Task: estimate the r²SCAN result for Bi_Si at the MoSi2(110)/Si(111) interface (1.95×10¹⁴ per cm²) (remark: a lone dopant may differ; an idealized interface; this method failed its lab check).
Answer: change in the conduction-band Schottky barrier with dopant segregation (doped − undoped) -0.12 eV

Q: What does r²SCAN give for La substituting for Ti at the C54-TiSi2(010)/Si(001) interface (0.67×10¹⁴ per cm²) (remark: an idealized interface; this method failed its lab check)?
A: The change in the conduction-band Schottky barrier with dopant segregation (doped − undoped) is -0.04 eV.